{"compound": "one Ru atom on free-standing graphene with a 21.8° tilt boundary of pentagons and heptagons", "method": "HSE06+rVV10 on r2SCAN+rVV10 geometries", "remark": "the same calculation in r2SCAN+rVV10 missed its lab check", "maximum binding energy over all sites, relative to the free atom (positive = bound) [eV]": 1.62, "ETS (through-sheet penetration, free atom = 0) [eV]": 3.99, "energy at the global minimum site vs. adatom on the pristine sheet [eV]": -0.26, "ΔETS for passing through the sheet (ref. adatom on pristine sheet) [eV]": 5.35}
{"compound": "MgCp2 adsorbed on β-Si3N4(0001) with 6.0 OH and 6.0 NH per nm²", "system": "not dissociated, surface concentration 0.67E14 cm-2", "method": "rev-vdW-DF2//r2SCAN+rVV10", "remark": "not checked against measurements; the surface is metastable, as it has a lower form", "adsorption energy, defined as E(adsorbate/surface) − E(surface) − E(free adsorbate) [eV]": -0.45}
{"compound": "single Cl_Si defect in the first atomic layer of Ni/Si-terminated NiSi(111)", "system": "axes chosen so that b < a < c", "method": "rev-vdW-DF2", "remark": "metastable, as the impurity lies lower away from the site", "Cl height above the topmost atoms of the clean surface [angstrom]": 0.41, "Cl displacement from the ideal lattice site [angstrom]": 0.57, "minimum Cl–Ni interatomic distance [angstrom]": 2.31, "net charge on chlorine (Bader partitioning) [e]": -0.50, "maximum host-atom displacement Δr_max [angstrom]": 0.18}
{"compound": "Al2O3 on Si(001)", "system": "model's 4 O atoms bonded to two Al and one Si in the amorphous Al2O3 in a stack", "method": "PBEsol on HSE06 geometries", "remark": "atoms' shifts narrowly missed their lab check; one small model of the interface", "mean initial-state O 1s core-level shift (CLS), referenced to the average BE inside the a-Al₂O₃ [eV]": 0.76, "lowest initial-state O 1s BE shift with respect to the average line position inside the a-Al₂O₃ [eV]": 0.36, "maximum initial-state O 1s core-level shift relative to the mean line inside the amorphous Al₂O₃ [eV]": 1.23}
{"compound": "polar orthorhombic (Pca21) HfO2 with Al on 3.12% of the cation sites and Ta on 3.12% of the cation sites", "system": "stress-free, one quasi-random Hf30AlTaO64 cell, uniform polarization reversal with the polar and spacer layers swapping roles", "method": "r2SCAN+rVV10", "remark": "not checked against measurements", "energy barrier for polarization reversal [meV per formula unit]": 65.8, "E_reversed − E_initial (dopants fixed in place) [meV per formula unit]": -1.9, "spontaneous polarisation along c, taken as half the switched charge [μC cm⁻²]": 51.8}
{"compound": "pristine ruthenium (0001) substrate", "system": "C atom (bonded to 2 H, N and C; C-N 1.47 Å, C-C 1.52 Å; one of 3 alike) of intact adsorbed Hf(NEtMe)4, at a coverage of 0.63/nm²", "method": "RPBE ΔSCF on r2SCAN+rVV10 geometries", "remark": "its lab check passed, but had no case like this", "C 1s XPS peak position on a Fermi-referenced binding-energy scale calibrated with one measured line [eV]": 285.36}
{"compound": "diamond cubic Si", "system": "substitutional platinum (Pt(Si)), N_defect = 1E+20 cm-3, zero defect charge", "method": "r2SCAN + T-matrix and Boltzmann transport", "remark": "this method missed its lab check; rough, as its electronic state depends on the k-points; rough, as an atom is too loosely held to be harmonic", "κL at 200 K [W m-1 K-1]": 29.9, "κL at 400 K [W m-1 K-1]": 25.3, "κL at 600 K [W m-1 K-1]": 20.9}
{"compound": "freestanding ZrO₂ membrane with (011) faces and 3 cation layers, derived from the monoclinic P21/c polymorph", "system": "pristine surface", "method": "r2SCAN+rVV10", "remark": "not checked against measurements", "surface stress σs parallel to the 5.13 Å side of the cell (+ tensile, − compressive) [N/m]": -0.36, "tension-positive surface stress at right angles to the cell's 5.13 Å side [N/m]": 3.96, "magnitude of the shear component of the surface stress along the 5.13 Å axis [N/m]": 0.32}
{"compound": "AlHCl/Cu(111)", "method": "rev-vdW-DF2", "nearest surface Cu distance from adsorbate Al [angstrom]": 2.41, "nearest surface Cu distance from adsorbate H [angstrom]": 1.62, "r(Al–Cl) within the adsorbate [angstrom]": 2.10, "r(Al–H) within the adsorbate [angstrom]": 1.81}
{"compound": "polar orthorhombic (Pca21) Hf0.5Zr0.5O2 with Ge on 3.12% of the cation sites and uncompensated vacancies on 1.56% of the O sites", "system": "stress-free, one quasi-random Zr16Hf15GeO63 cell", "method": "r2SCAN+rVV10", "remark": "not checked against measurements", "computed band-gap energy (counting any defect levels) [eV]": 3.1}
{"compound": "RuAl(110) surface carrying 12.0 adsorbed chlorine atoms per nm², with no adsorbates beforehand", "system": "A = 1.00 nm² per surface cell", "method": "RPBE//r2SCAN+rVV10", "remark": "a rebuilt layer, which a real surface needn't reach; r2SCAN+rVV10 missed its lab check on level shifts; r2SCAN+rVV10's magnetism here may be an artefact", "electron work function [eV]": 6.47, "change in work function from the unmodified surface [eV]": 1.89}
{"compound": "O2 adsorbed on bare β-Mo2N(001)", "system": "coverage 0.69 per nm², reacted: split into 2 × O (on Mo), 1 O-O bond opened", "method": "r2SCAN+rVV10", "remark": "this method missed its lab check; the surface is metastable, as it has a lower form; other products may be lower", "reactive adsorption energy from the gas (negative if exothermic) [eV]": -6.72}
{"compound": "amorphous indium gallium zinc oxide with an atomic ratio of In:Ga:Zn = 2:1:2", "system": "O atom (bonded to 2 Ga and 2 Zn; 2.53 Å from the defect) at interstitial H (charge -1; as a hydroxyl; nearest metals Zn at 2.4 Å, Ga at 2.5 Å, Ga at 2.6 Å, In at 2.8 Å and Ga at 2.8 Å)", "method": "DFT-r2SCAN", "remark": "such values missed their lab check; a learned potential made the glass; the structure isn't a minimum in HSE06; it may ionize in a larger cell; metals trap two of the electrons, and in HSE06 such forms are almost never as stable as charge +1; includes a lasting rearrangement of the glass", "oxygen-17 quadrupolar coupling C_Q [MHz]": 2.64, "quadrupole asymmetry parameter η": 0.36}
{"compound": "(011) surface of antipolar orthorhombic (Pbca) Hf0.5Zr0.5O2", "system": "long axis a, bare, lowest termination found", "method": "r2SCAN+rVV10", "remark": "not checked against measurements", "surface energy [J/m²]": 2.06}
{"compound": "MoSi₂", "space_group": "I4/mmm", "system": "vacancy-mediated migration of titanium, replacing molybdenum, paired with a vacancy on the Mo sublattice, rich limits from elemental solids or vacancy formation energy falling to zero, secondary compounds ignored", "method": "optB86b-vdW on r2SCAN geometries", "remark": "the same calculation in r2SCAN missed its lab check; may not be converged with the cell's size; a structure wasn't relaxed in its final electronic state; an upper bound; diffusion in real samples may be far faster", "Q with thermal equilibrium vacancies (Mo-rich limit) [eV]": 9.39, "Q with thermal equilibrium vacancies (Si-rich limit) [eV]": 8.01}
{"compound": "the third intermediate in the aqueous cleavage of the Si-N bond of Si(NH2)3-NHSi(OH)3 (a cluster model of silicon nitride) by water (helped by H3PO4)", "system": "3 further explicit waters, etchant at 1 mol/L, associative path; at this point: adduct", "method": "ωB97M-V/SMD//B3LYP-D4", "Si-N Wiberg bond order (bond to the leaving group)": 0.83, "IAO charge on the central Si atom [e]": 1.78, "leaving-nitrogen IAO charge [e]": -1.20, "Wiberg index of the Si–O bond just formed": 0.72}